DFT results

zinc-blende SiGe in F-43m | PBEsol | shear modulus (Hill average): 57.68 GPa | Young's modulus (Hill average): 140.0 GPa | elastic constant C11: 138.8 GPa | elastic constant C12: 52.71 GPa | elastic constant C44: 70.14 GPa | Poisson's ratio (Hill average): 0.213
ordered MgS$_{0.5}$Se$_{0.5}$(11$\bar{2}$0) slab in R$\bar{3}$m, 7.5-Å-thick slab | MACE-MPA-0 (machine-learned potential) | surface energy: 0.6 J/m2
MgZn2-type Be$_2$Cr | LDA (remark: doubtful: it includes the strain energy of another functional's geometry) | formation energy: -0.2 eV/atom
ordered In$_{0.5}$Ga$_{0.5}$S in P$\bar{3}$m1, freestanding sheet, 3 monolayers | PBE+D3(BJ) (remark: doubtful) | electron affinity: 4.8 eV
NbPt$_2$(001) slab in Immm, 12.7-Å-thick slab | MACE-MPA-0 (machine-learned potential) | surface energy: 2.0 J/m2
zinc-blende ZnO | rigid-ion Morse (force field) | bulk modulus: 152 GPa; vs measured: ZnO (P63mc): bulk modulus = 141.4 GPa
1T-GeI$_2$, freestanding sheet, 4 monolayers | rev-vdW-DF2 | mean distance to the nearest neighbour: 3.018 Å | height between the outermost atoms: 24.25 Å | mean spacing of the layers: 6.907 Å
Sn$_2$Ge$_5$Si$_5$ in P1, neutral antisite Sn on the Si sublattice (site 1 of 5), 36-atom simulation cell, with respect to the elemental phases | LAK (remark: doubtful: it includes the strain energy of another functional's geometry) | formation energy: 0.2 eV
TlAlF$_4$ in P4/mmm | AM05 | mean electronic relative permittivity: 2.779 | long-wavelength refractive index (mean over directions): 1.667 | birefringence (extraordinary less ordinary index): -0.111
WTi5C6 in C2/m, (100) surface, 6.4 Å film | PBE | work function: 4.0 eV
ScTaO$_4$ in Pc, neutral O-site vacancy (site 3 of 4), 24 atoms per supercell | PBEsol | calculated widest gap near the Fermi level: 2.360 eV | calculated gap between filled and empty levels: 0.243 eV
ordered GaAs$_{0.8}$Sb$_{0.2}$(010) slab in Imm2, 10.2-Å-thick slab | PBE+D3 | ionization energy: 4.6 eV